Computed values

crystal & symmetry & method & ε2 at 3 eV excluding the intraband (Drude) term & ε2 at 5 eV excluding the intraband (Drude) term \\
\hline
FePt2Cu & I4/mmm & DFT (r2SCAN) & 17 & 5.9 \\